DFT results

Q: What does r2SCAN meta-GGA give for interstitial O at the (114)[1-10] symmetric tilt grain boundary in C11b WSi2 (one solute atom per 0.82 nm²) (remark: not checked against measurements)?
A: The Rice-Wang change in work of separation per solute atom, solute at its most stable site on either fracture surface (negative if embrittling) is -2.32 eV and the change in work of separation per unit area (solute at its most stable site on either fracture surface) is -0.46 J m-2.

Task: estimate the RPBE result for C at the bcc W Σ5 (210)[001] symmetric tilt GB (areal solute density 1/0.90 nm⁻²) (remark: only its sign in r2SCAN was checked against measurements).
Answer: Rice-Wang change in work of separation per solute atom, solute at its most stable site on either fracture surface (negative if embrittling) -0.47 eV

Task: estimate the RPBE result for Al at the coincidence interface of Ru(0001) with N-terminated WC-type TaN(0001) (one solute atom per 1.01 nm², matched at 16:13 surface cells, rotated by 13.9°, TaN strained by 2.2% and 2.2%) (remark: the same calculation in r2SCAN missed its lab check; an idealized interface, with no sites tried inside the TaN; the fracture surfaces are metastable).
Answer: Rice-Wang change in work of separation per solute atom, solute on the Ru fracture surface (negative if embrittling) -0.01 eV

Q: What does RPBE give for interstitial N at the (011) twin boundary in MnP-type NiSi (one solute atom per 0.66 nm²) (remark: not checked against measurements)?
A: The Rice-Wang change in work of separation per solute atom, solute at its most stable site on either fracture surface (negative if embrittling) is -1.48 eV.

Task: estimate the RPBE result for Zr at the coincidence interface of Rh(111) with β-Si3N4(0001) (one solute atom per 1.56 nm², matched at 25:3 surface cells, rotated by 30°, Si3N4 strained by 2% and 2%) (remark: the same calculation in r2SCAN missed its lab check; an idealized interface, with no sites tried inside the Si3N4; the fracture surfaces are metastable).
Answer: Rice-Wang change in work of separation per solute atom, solute on the Rh fracture surface (negative if embrittling) 0.54 eV

Task: estimate the r2SCAN meta-GGA result for phosphorus segregated at the Ir(111)∥TiN(001) coincidence interface (one impurity atom per 1.02 nm², near-coincidence match of 16:11 surface cells, in-plane rotation 4.3°, misfit accommodated by straining TiN 3.6% and 0.3%) (remark: this method missed its lab check; an idealized interface, with no sites tried inside the TiN).
Answer: solute-induced change in the work of separation per solute atom in the Rice-Wang model, solute on the TiN side after fracture (negative = embrittling) -0.03 eV and solute effect on work of separation, ΔW_sep per unit area, solute on the TiN cleavage surface 0.00 J m-2

Q: What does r2SCAN+rVV10 give for Co in place of Ti at the coincidence-lattice heterointerface of C54 TiSi2(001) and a graphene bilayer (solute density 1 per 0.59 nm², commensurate at 1:4 surface cells, rotated through 0.1°, graphene lattice strained by -2.8% and -3.4%, axes labelled so a < b < c) (remark: the same calculation in r2SCAN missed its lab check; an idealized interface, with no sites tried inside the graphene; the fracture surfaces are metastable)?
A: The solute-induced change in the work of separation per solute atom in the Rice-Wang model, solute on the TiSi2 side after fracture (negative = embrittling) is -0.49 eV and the solute effect on work of separation, ΔW_sep per unit area, solute on the TiSi2 cleavage surface is -0.13 J m-2.

Q: What does GGA-PBEsol give for chlorine substituting for copper at the coincidence interface between Al-terminated θ-CuAl2(001) and Ta-terminated WC-type TaN(0001) (one impurity atom per 1.08 nm², near-coincidence match of 3:15 surface cells, in-plane rotation 15°, misfit accommodated by straining TaN 0.1% and -3.7%) (remark: the same calculation in r2SCAN missed its lab check; an idealized interface, with no sites tried inside the TaN; a lower, rearranged form isn't counted; may depend strongly on the coverage; the conductor would break within itself first; the fracture surfaces are metastable)?
A: The solute-induced change in the work of separation per solute atom in the Rice-Wang model, solute on the CuAl2 side after fracture (negative = embrittling) is -1.92 eV.

Q: What does r2SCAN meta-GGA give for titanium on Sc sites in the Al3Sc(111) / Ta-terminated WC-type TaN(0001) coincidence interface (one impurity atom per 0.87 nm², near-coincidence match of 1:4 surface cells, in-plane rotation 0°, misfit accommodated by straining TaN -1.6% and -1.6%) (remark: this method missed its lab check; an idealized interface, with no sites tried inside the TaN; the host has moments that may be an artifact; the conductor would break within itself first)?
A: The solute-induced change in the work of separation per solute atom in the Rice-Wang model, solute on the Al3Sc side after fracture (negative = embrittling) is 0.13 eV and the solute effect on work of separation, ΔW_sep per unit area, solute on the Al3Sc cleavage surface is 0.02 J m-2.

Task: estimate the GGA-PBEsol result for Sn at the Ir(111)/3C-SiC(111) coincidence interface with Si-terminated SiC (one impurity atom per 0.77 nm², near-coincidence match of 4:3 surface cells, in-plane rotation 30°, misfit accommodated by straining SiC 1.9% and 1.9%) (remark: the same calculation in r2SCAN missed its lab check; an idealized interface, with no sites tried inside the SiC; the conductor would break within itself first).
Answer: Rice-Wang change in work of separation per solute atom, solute on the Ir fracture surface (negative if embrittling) -1.42 eV

Q: What does RPBE give for Co solute atom at the Σ3 (112) symmetric tilt grain boundary about [1-10] in fcc Ir (areal solute density 1/0.72 nm⁻²) (remark: only its sign in r2SCAN was checked against measurements)?
A: The Rice-Wang change in work of separation per solute atom, solute at its most stable site on either fracture surface (negative if embrittling) is -0.05 eV.

Q: What does RPBE give for Zr at the Σ13 symmetric tilt grain boundary of fcc Cu with boundary plane (431) and tilt axis [-111] (areal solute density 1/0.98 nm⁻²) (remark: only its sign in r2SCAN was checked against measurements)?
A: The free-surface minus interface segregation energy per solute atom (Rice-Wang, negative = embrittling), with the solute at its as-cleaved surface site is 0.96 eV.

Task: estimate the r2SCAN meta-GGA result for Cr at the Cu/TiN coincidence phase boundary with (111) planes facing each other and N-terminated TiN (one impurity atom per 0.66 nm², near-coincidence match of 4:3 surface cells, in-plane rotation 30°, misfit accommodated by straining TiN -2.4% and -2.4%) (remark: this method missed its lab check; an idealized interface, with no sites tried inside the TiN; the two sides sheared, so it depends on the coverage).
Answer: Rice-Wang change in work of separation per solute atom, solute on the Cu fracture surface (negative if embrittling) 1.04 eV and solute-induced change in work of separation, with the solute on the Cu side after fracture 0.25 J m-2

Task: estimate the RPBE result for Ta at the Ir(111)/α-quartz SiO2(0001) coincidence interface with O-terminated SiO2 (one impurity atom per 0.83 nm², near-coincidence match of 13:4 surface cells, in-plane rotation 13.9°, misfit accommodated by straining SiO2 -0.4% and -0.4%) (remark: the same calculation in r2SCAN missed its lab check; an idealized interface, with no sites tried inside the SiO2; the partner has distorted; may depend strongly on the coverage; the fracture surfaces are metastable; the bare oxygen-rich face may have a lower form).
Answer: Rice-Wang change in work of separation per solute atom, solute on the Ir fracture surface (negative if embrittling) 1.30 eV

Q: What does RPBE+D4 give for Cl at the coincidence interface of Mo(110) with two sheets of graphene (one solute atom per 1.12 nm², matched at 16:22 surface cells, rotated by 6.2°, graphene strained by -0.1% and -2.6%) (remark: the same calculation in r2SCAN missed its lab check; an idealized interface, with no sites tried inside the graphene; a lower, rearranged form isn't counted; its dispersion energy is unsure; its electronic state is unsure)?
A: The Rice–Wang ΔW_sep per solute atom (solute on the graphene fracture surface, < 0 if embrittling) is 0.61 eV.

Q: What does r2SCAN meta-GGA give for F solute at the hcp Ru Σ7 (0001) twist grain boundary (areal solute density 1/1.33 nm⁻²) (remark: only its sign was checked against measurements)?
A: The free-surface minus interface segregation energy per solute atom (Rice-Wang, negative = embrittling), with the solute at its as-cleaved surface site is -2.16 eV and the change in the Griffith work of interfacial separation due to the solute (solute left at the site where cleavage finds it) is -0.26 J m-2.

Q: What does RPBE give for Cu replacing Co at the Σ9 (221) symmetric tilt grain boundary about [1-10] in fluorite-type CoSi2 (areal solute density 1/1.27 nm⁻²) (remark: not checked against measurements)?
A: The Rice-Wang change in work of separation per solute atom, solute at its most stable site on either fracture surface (negative if embrittling) is -0.67 eV.

Task: estimate the rev-vdW-DF2 result for Ti-for-Cu substitution at the Al-terminated θ-CuAl2(001) ∥ 2L graphene CSL interface (1.08 nm² per solute atom, 3:20 coincidence of surface unit cells, 15° in-plane rotation, strain in graphene of 3.5% and -0.4%) (remark: the same calculation in r2SCAN missed its lab check; an idealized interface, with no sites tried inside the graphene; may depend strongly on the coverage).
Answer: solute-induced change in the work of separation per solute atom in the Rice-Wang model, solute on the CuAl2 side after fracture (negative = embrittling) -0.10 eV

Task: estimate the RPBE result for Sc at the bcc-Mo Σ17 (530)[001] symmetric tilt grain boundary (areal solute density 1/0.87 nm⁻²) (remark: only its sign in r2SCAN was checked against measurements).
Answer: Rice-Wang change in work of separation per solute atom, solute at its most stable site on either fracture surface (negative if embrittling) -1.11 eV

Q: What does GGA-PBEsol give for Ta on the Al sublattice at the Σ5 (310)[001] symmetric tilt GB of Cu3Au-type Al3Sc (areal solute density 1/1.06 nm⁻²) (remark: not checked against measurements)?
A: The Rice-Wang change in work of separation per solute atom, solute at its most stable site on either fracture surface (negative if embrittling) is 0.92 eV.

Task: estimate the RPBE result for Ge at the coincidence interface of Cu(111) with Ta-terminated trigonal Ta2N(0001) (one solute atom per 0.72 nm², matched at 13:9 surface cells, rotated by 13.9°, Ta2N strained by -1.2% and -1.2%) (remark: the same calculation in r2SCAN missed its lab check; an idealized interface, with no sites tried inside the Ta2N; the conductor would break within itself first).
Answer: solute-induced change in the work of separation per solute atom in the Rice-Wang model, solute on the Ta2N side after fracture (negative = embrittling) -0.77 eV

Task: estimate the r2SCAN meta-GGA result for O on the N site at the (10-12) twin boundary in WC-type TaN (areal solute density 1/0.69 nm⁻²) (remark: not checked against measurements).
Answer: Rice-Wang change in work of separation per solute atom, solute at its most stable site on either fracture surface (negative if embrittling) -1.36 eV, change in work of separation per unit area (solute at its most stable site on either fracture surface) -0.32 J m-2 and E(solute at its most stable site on either fracture surface) − E(solute substituted in bulk TaN) -2.63 eV

Task: estimate the r2SCAN meta-GGA result for Hf at the Rh/TiN coincidence phase boundary with (111) planes facing each other and Ti-terminated TiN (one impurity atom per 1.00 nm², near-coincidence match of 16:13 surface cells, in-plane rotation 13.9°, misfit accommodated by straining TiN -0.4% and -0.4%) (remark: this method missed its lab check; an idealized interface, with no sites tried inside the TiN; the conductor would break within itself first).
Answer: Rice-Wang change in work of separation per solute atom, solute on the Rh fracture surface (negative if embrittling) -0.37 eV and solute-induced change in work of separation, with the solute on the Rh side after fracture -0.06 J m-2

Task: estimate the RPBE+D4 result for Mn at the coincidence interface of Cu(111) with two sheets of 2H-MoS2 (one impurity atom per 1.04 nm², near-coincidence match of 19:12 surface cells, in-plane rotation 6.6°, misfit accommodated by straining MoS2 -0.2% and -0.2%) (remark: the same calculation in r2SCAN missed its lab check; an idealized interface, with no sites tried inside the MoS2; includes a transfer of charge that parted faces wouldn't have).
Answer: solute-induced change in the work of separation per solute atom in the Rice-Wang model, solute on the MoS2 side after fracture (negative = embrittling) 2.05 eV

Task: estimate the r2SCAN meta-GGA result for the H interstitial at the (113) twin boundary of C54-type TiSi2 (areal solute density 1/0.72 nm⁻², indices referred to a cell with a < b < c) (remark: not checked against measurements; the fracture surfaces are metastable; the host has moments that may be an artifact).
Answer: Rice-Wang change in work of separation per solute atom, solute at its most stable site on either fracture surface (negative if embrittling) -1.03 eV, change in work of separation per unit area (solute at its most stable site on either fracture surface) -0.23 J m-2 and E_seg^FS (interstitial in bulk TiSi2 → lowest-energy site on either fracture surface, negative = bound) -1.63 eV

Task: estimate the r2SCAN meta-GGA result for substitutional Ta on the Ru site at the Σ3 (111)[1-10] symmetric tilt grain boundary of CsCl-type RuAl (areal solute density 1/0.62 nm⁻²) (remark: not checked against measurements; the fracture surfaces are metastable).
Answer: free-surface minus interface segregation energy per solute atom (Rice-Wang, negative = embrittling), with the solute at its as-cleaved surface site -0.18 eV, change in the Griffith work of interfacial separation due to the solute (solute left at the site where cleavage finds it) -0.05 J m-2 and ΔE_seg,surf vs substitutional site in bulk RuAl, as-cleaved solute position, negative if bound -0.62 eV

Task: estimate the r2SCAN meta-GGA result for Ag replacing Co at the coincident-site interface formed by Si-terminated CoSi2(111) and Ta-terminated WC-type TaN(0001) (one impurity atom per 0.86 nm², near-coincidence match of 7:12 surface cells, in-plane rotation 10.9°, misfit accommodated by straining TaN -2.2% and -2.2%) (remark: this method missed its lab check; an idealized interface, with no sites tried inside the TaN; the conductor would break within itself first).
Answer: solute-induced change in the work of separation per solute atom in the Rice-Wang model, solute on the TaN side after fracture (negative = embrittling) -1.05 eV and solute effect on work of separation, ΔW_sep per unit area, solute on the TaN cleavage surface -0.20 J m-2

Q: What does r2SCAN+rVV10 give for the Rh(111)/double-layer graphene coincidence interface containing Ta (0.81 nm² per solute atom, 13:16 coincidence of surface unit cells, 13.9° in-plane rotation, strain in graphene of -1.6% and -1.6%) (remark: the same calculation in r2SCAN missed its lab check; an idealized interface, with no sites tried inside the graphene; the host has moments that may be an artifact)?
A: The Rice-Wang change in work of separation per solute atom, solute on the Rh fracture surface (negative if embrittling) is 0.05 eV and the solute-induced change in work of separation, with the solute on the Rh side after fracture is 0.01 J m-2.

Task: estimate the GGA-PBEsol result for O at the Σ3 (111)[1-10] symmetric tilt grain boundary of bcc Ta (areal solute density 1/0.76 nm⁻²) (remark: only its sign in r2SCAN was checked against measurements).
Answer: Rice-Wang change in work of separation per solute atom, solute at its most stable site on either fracture surface (negative if embrittling) -0.55 eV

Q: What does GGA-PBEsol give for Ru at the coincidence interface of Mo(110) with N-terminated wurtzite AlN(000-1) (one solute atom per 0.84 nm², matched at 6:5 surface cells, rotated by 19.5°, AlN strained by 1.4% and -0.6%) (remark: the same calculation in r2SCAN missed its lab check; an idealized interface, with no sites tried inside the AlN)?
A: The Rice-Wang change in work of separation per solute atom, solute on the Mo fracture surface (negative if embrittling) is 0.00 eV.

Task: estimate the r2SCAN meta-GGA result for interfacial F at coincident Ir(111)/w-AlN(000-1) (N-terminated) (one impurity atom per 0.77 nm², near-coincidence match of 4:3 surface cells, in-plane rotation 30°, misfit accommodated by straining AlN 1% and 1%) (remark: this method missed its lab check; an idealized interface, with no sites tried inside the AlN; a lower, rearranged form isn't counted; a lower, rearranged form on a fracture surface isn't counted; the fracture surfaces are metastable).
Answer: Rice-Wang change in work of separation per solute atom, solute on the Ir fracture surface (negative if embrittling) -1.68 eV and solute-induced change in work of separation, with the solute on the Ir side after fracture -0.35 J m-2

Q: What does GGA-PBEsol give for Ti at the coherent interface of Ir(111) with Ru(0001) (one solute atom per 0.77 nm², matched at 1:1 surface cells, rotated by 0°, Ru strained by 0.5% and 0.5%) (remark: the same calculation in r2SCAN missed its lab check; an idealized interface, with no sites tried inside the Ru; the conductor would break within itself first)?
A: The Rice-Wang change in work of separation per solute atom, solute on the Ir fracture surface (negative if embrittling) is -0.55 eV.